First-principles data

- bare Ru(0001), reaction C8H17S* + H2O → OctSH + OH* at a full inhibitor layer of 1-octanethiol (bound by OctSH → C8H17S* + ½ H2; 5.7 per nm²), 1.57 nm² cell, gas at 10 Pa: transition-state theory on r2SCAN+rVV10 (remark: this method missed its lab check on layers' densities and losses) log10 of the rate constant of desorption of the gaseous product in s⁻¹ (250 °C) 9.6, log10 of the reaction probability per collision (250 °C) -22.1
- HfO2 (amorphous, 6.7 surface F per nm²), reaction [C4H9S]* + MoCl5 → Cl* + [C4H9S]MoCl4 at a full inhibitor layer of butanethiol (bound by BuSH + F* → C4H9S* + HF; 4.2 per nm²), less one molecule per cell,, 1.19 nm² cell, gas at 10 Pa: transition-state theory on HSE06-D3(BJ)//r2SCAN+rVV10 (remark: not checked against measurements; one patch of a glass that a learned potential made; the slab has a lower form; with estimated vibrations) log10 of the rate constant of desorption of the gaseous product in s⁻¹ (400 °C) 10.5
- amorphous Si3N4 with 4.3 NH2 and 4.3 NH per nm², reaction [C4H10O3Si]H* + Ru(EtCp)2 → [C4H10O3Si]Ru(EtCp)* + EtCpH (Ru(EtCp)2 = bis(ethylcyclopentadienyl)ruthenium) at a full inhibitor layer of butyltrihydroxysilane (bound by Si(nBu)(OH)3 + NH2* → SiC4H11O3* + NH3; 3.4 per nm²), 1.16 nm² cell, gas at 10 Pa: transition-state theory on ωB97M-V//r2SCAN+rVV10 (remark: not checked against measurements; its edge-sharing tetrahedra may be unusually reactive; one patch of a glass that a learned potential made; the slab has a lower form; with estimated vibrations) log10 of the rate constant of desorption of the gaseous product in s⁻¹ (250 °C) 11.4
- Si(100)-(2×1), with one H on each dimer atom, reaction C4H10O3P* + H2O → BuPO3H2 + OH* at a full inhibitor layer of butylphosphonic acid (bound by BuPO3H2 + H* → PC4H10O3* + H2; 5.1 per nm²), 1.18 nm² cell, gas at 10 Pa: transition-state theory on r2SCAN+rVV10 (remark: this method missed its lab check on layers' densities and losses) log10 of the rate constant of desorption of the gaseous product in s⁻¹ (250 °C) 8.5, log10 of the reaction probability per collision (250 °C) -10.3
- bare Mo(110), reaction [C5H13O2Si]* + Mo(CO)6 → [C5H13O2Si]Mo(CO)5* + CO at a full inhibitor layer of trimethoxy(propyl)silane (bound by Si(nPr)(OMe)3 → SiC5H13O2* + CH2O* + ½ H2; 2.0 per nm²), 1.54 nm² cell, gas at 10 Pa: transition-state theory on optB88-vdW//r2SCAN+rVV10 (remark: not checked against measurements; with estimated vibrations) log10 of the rate constant of desorption of the gaseous product in s⁻¹ (250 °C) 0.3
- a-Al2O3 (7.2 OH/nm²), reaction C8H17S* + H2 → OctSH + H* at a full inhibitor layer of 1-octanethiol (bound by OctSH + OH* → C8H17S* + H2O; 4.5 per nm²), 1.11 nm² cell, gas at 10 Pa: transition-state theory on r2SCAN+rVV10 (remark: this method missed its lab check on layers' densities and losses; one patch of a glass that a learned potential made; the slab has a lower form) log10 of the rate constant of desorption of the gaseous product in s⁻¹ (250 °C) 10.6, log10 of the reaction probability per collision (250 °C) -16.3
- a-SiO2 (4.1 OH/nm²), reaction O-H* + RuCpEt(CO)2 → O-RuEt(CO)2* + CpH (RuCpEt(CO)2 = dicarbonyl(cyclopentadienyl)(ethyl)ruthenium) at a full inhibitor layer of acetic acid (bound by AcOH + OH* → C2H3O2* + H2O; 3.4 per nm²), less one molecule per cell,, 1.45 nm² cell, gas at 10 Pa: transition-state theory on r2SCAN+rVV10 (remark: not checked against measurements; one patch of a glass that a learned potential made; the slab has a lower form; with estimated vibrations) log10 of the rate constant of desorption of the gaseous product in s⁻¹ (250 °C) 7.8, log10 of the reaction probability per collision (250 °C) -13.2
- clean (111) surface of copper, reaction C4H9S* + H2O → Et2S + OH* at a full inhibitor layer of diethyl sulfide (bound by Et2S → C4H9S* + ½ H2; 2.7 per nm²), 1.48 nm² cell, gas at 10 Pa: transition-state theory on r2SCAN+rVV10 (remark: this method missed its lab check on layers' densities and losses) log10 of the rate constant of desorption of the gaseous product in s⁻¹ (250 °C) 8.8, log10 of the reaction probability per collision (250 °C) -5.0
- a-TiO2 (4.1 OH/nm²), reaction [C4H9O3P]H* + Ru(EtCp)2 → [C4H9O3P]Ru(EtCp)* + EtCpH (Ru(EtCp)2 = bis(ethylcyclopentadienyl)ruthenium) at a full inhibitor layer of butylphosphonic acid (bound by BuPO3H2 + OH* → PC4H10O3* + H2O; 3.4 per nm²), 1.46 nm² cell, gas at 10 Pa: transition-state theory on rev-vdW-DF2//r2SCAN+rVV10 (remark: not checked against measurements; one patch of a glass that a learned potential made; with estimated vibrations) log10 of the rate constant of desorption of the gaseous product in s⁻¹ (250 °C) 6.2
- hydroxylated (0001) surface of wurtzite ZnO with 5.6 bridging OH groups per nm², reaction C4H9S* → C4H8 + SH* at a full inhibitor layer of butanethiol (bound by BuSH + OH* → C4H9S* + H2O; 5.5 per nm²), 1.44 nm² cell: transition-state theory on r2SCAN+rVV10 (remark: this method missed its lab check on layers' densities and losses; the polar slab has an unscreened field) log10 of the rate constant of desorption of the gaseous product in s⁻¹ (250 °C) 12.9
- disordered RuO2 layer on Ru(0001), with 3.8 OH per nm² (a model of ruthenium's native oxide), carrying the product of O-H* + Mo(NMe2)4 → O-Mo(NMe2)3* + HNMe2, reaction Mo(NMe2)3* + H2 → MoH(NMe2)2* + HNMe2, 1.57 nm² cell, gas at 10 Pa: transition-state theory on r2SCAN+rVV10 (remark: not checked against measurements; one patch of a glass that a learned potential made; the precursor's own reaction is doubtful) log10 of the rate constant of desorption of the gaseous product in s⁻¹ (250 °C) 10.8, log10 of the reaction probability per collision (250 °C) -19.3
- H-terminated Ge(100)-(2×1), one H per surface dimer atom, reaction Ge-H* + Si2H6 → Ge-SiH2(SiH3)* + H2, 1.28 nm² cell, gas at 10 Pa: transition-state theory on optB88-vdW//r2SCAN+rVV10 (remark: not checked against measurements; other bonds change too) log10 of the rate constant of desorption of the gaseous product in s⁻¹ (250 °C) 12.7
- hydroxylated monoclinic ZrO2(-111), with 4.5 bridging OH per nm², reaction [C4H10O3P]H* + Ru(EtCp)2 → [C4H10O3P]Ru(EtCp)* + EtCpH (Ru(EtCp)2 = bis(ethylcyclopentadienyl)ruthenium) at a full inhibitor layer of butylphosphonic acid (bound by BuPO3H2 + OH* → PC4H10O3* + H2O; 4.5 per nm²), 1.33 nm² cell, gas at 10 Pa: transition-state theory on r2SCAN+rVV10 (remark: not checked against measurements; the reference layer relaxed to a lower form; with estimated vibrations) log10 of the rate constant of desorption of the gaseous product in s⁻¹ (250 °C) 9.6
- amorphous Ta2O5 with 4.7 OH per nm², reaction O-H* + MoCp2H2 → O-MoH(C5H5)2* + H2 (MoCp2H2 = bis(cyclopentadienyl)dihydridomolybdenum), 1.27 nm² cell, gas at 10 Pa: transition-state theory on ωB97M-V//r2SCAN+rVV10 (remark: not checked against measurements; a structure isn't fully relaxed; one patch of a glass that a learned potential made; the slab has a lower form) log10 of the rate constant of desorption of the gaseous product in s⁻¹ (250 °C) 12.7